DFT results

Crystal  Space group  Theory  Energy above hull [meV/atom]  Density [g/cm³]
Cs₄CdNi₃F₁₂  R3̄m, #166  r2SCAN+U  0.0  5.21